Computed values

AlFeRuTi (#216), (110) facet, 6.3-Å-thick slab by LDA (remark: doubtful: it includes the strain energy of another functional's geometry) => surface energy 2.90 J/m^2
LaPdIn2 (Cmcm), (001) surface, 11.2 Å film by PBEsol => electronic DOS in a window of about ±0.2 eV centered on the Fermi energy 0.634 states/eV per atom
CaPtAl (Pbcm), neutral Pt-on-Al antisite, 24-atom cell, from the pure elements by PET-MAD-S 1.6 (machine-learned potential) => formation enthalpy 0.35 eV
Cd4HgSSe4 (Imm2) by PBEsol => Debye temperature derived from elastic moduli 178.2 K
MoTa2Ti (#71) by EAM (force field) (remark: without LO-TO splitting) => highest optical phonon frequency at Γ 258 1/cm
Al7NiRu6 (#148), Sn_Al (next to 2 Ni and 6 Ru), 1-in-14 replacement by PET-MAD-S 1.6 (machine-learned potential) => energy of substitution 1.52 eV
Pb4SnTe5 (#139), (001) facet, 16.0-Å-thick slab by HSE06 => IP 4.55 eV
Ga2La5 (#15), (001) facet, 8.7-Å-thick slab by r²SCAN+D3(BJ) => electronic DOS in a window of about ±0.2 eV centered on the Fermi energy 1.160 states/eV per atom
AlGa2O6Sc (#146) by PBEsol => cell volume per atom 9.9 Å3/atom
HfPt4Sb4Ti2 (#121), Ta_Ti, 1-in-8 replacement by WC (remark: doubtful) => calculated largest energy gap near the Fermi level 0.772 eV
L12 GeNi3 (#221), Sb_Ni, 8.33% Sb substitution by optB88-vdW => electronic DOS in a window of about ±0.4 eV centered on the Fermi energy 0.703 states/eV per atom
Si9Sn7 (#8), neutral Va_Sn (site 5 of 7), Si-rich case, periodic cell with 48 atoms by PBEsol (remark: doubtful: a label or description may not fit the structure that was computed) => formation enthalpy 0.69 eV
OSc (#194), N_O, 1-in-18 replacement by PBEsol => energy of substitution 1.84 eV
CdPb2S2Se (#1), (010) facet, 4.2-Å-thick slab by HSE06 => surface energy 0.16 J/m^2
Ag2CdSnSSe3 (Cm), Fe substituting for Sn, 1 in 4 by LDA => net spin magnetisation per cell 3.982 μ_B, maximum site-projected spin moment 3.417 μ_B
Al2AsInP2 (#8), neutral Va_Al (next to 2 As and 2 P), 36-atom supercell by r²SCAN+rVV10 (remark: doubtful: the moment doesn't fit the electron count, so bands are partly filled on this k-mesh) => calculated largest energy gap near the Fermi level 1.101 eV, calculated E_gap (HOMO-LUMO) 0.000 eV
Hf4Rh3Zn (#139), (100) facet, 4.6-Å-thick slab by PBEsol => work function 4.02 eV
Al3BaCu2 (#191), Ni_Cu, 1-in-12 replacement by SG4 => electronic DOS in a window of about ±0.4 eV centered on the Fermi energy 0.398 states/eV per atom
ScAgGa (P-62m) by MACE-MPA-0 (machine-learned potential) => cell volume per atom 18.6 Å3/atom
Pb5S6Sn (#12), (010) facet, 18.7-Å-thick slab by LDA (remark: doubtful: the k-points may have missed a band edge, or a crossing of bands) => IP 4.31 eV
Ni2Ti3Zr2 (#12), (110) facet, 14.3-Å-thick slab by r²SCAN+rVV10 => surface energy 2.55 J/m^2
CoRh7 (#225), Ag_Rh (next to 12 Rh), 1-in-28 replacement by HSE12s (remark: not the ground state; doubtful) => net spin magnetisation per cell 47.07 μ_B
AlCa2Ge3Zn4 (#115), neutral Va_Ge (4-fold site), pure-element reservoirs, 40-atom supercell by PET-MAD-S 1.6 (machine-learned potential) => formation enthalpy 1.15 eV
SSe2TeW2 (#156), neutral Va_Se (site 1 of 2), pure-element reservoirs, 24-atom supercell by rev-vdW-DF2 => formation enthalpy 2.98 eV
NaC (Immm), (010) surface, 10.8 Å film by HSE06 => mean nearest-neighbour distance 1.890 Å, z_max − z_min of the slab's atomic positions 8.976 Å, shortest nearest-neighbor distance 1.252 Å
F6Li2Sn (#136) by r²SCAN => cell volume per atom 11.1 Å3/atom
HfPbS4Tl2 (#15), neutral Hf_Pb, 32-atom supercell by sX-LDA (remark: doubtful: the moment doesn't fit the electron count, so bands are partly filled on this k-mesh) => calculated largest energy gap near the Fermi level 0.796 eV, calculated E_gap (HOMO-LUMO) 0.000 eV, net spin magnetisation per cell 1.036 μ_B, maximum site-projected spin moment 0.407 μ_B
Al12RhRu (#38), neutral Va_Al (next to 9 Al, 1 Rh and 1 Ru), pure-element reservoirs, 28-atom supercell by vdW-DF-C09 (remark: doubtful: it includes the strain energy of another functional's geometry) => formation enthalpy 0.62 eV
S2Th (#225), (110) facet, 11.7-Å-thick slab by EV93 => EA 2.32 eV
Mn2Si2Sr (#69) by SevenNet-l3i5 (machine-learned potential) => Voigt–Reuss–Hill shear modulus 48.26 GPa, polycrystalline Young's modulus (Hill) 115.0 GPa, elastic constant C11 141.7 GPa, elastic constant C12 31.84 GPa, elastic constant C13 37.03 GPa, elastic constant C33 81.18 GPa
HgLaRh4 (#216) by MACE-MPA-0 (machine-learned potential) => ΔHf -0.31 eV per atom
As3SbSe8 (#8) by LDA => directional harmonic mean hole mass ⟨1/mh*⟩⁻¹ 0.242 m_0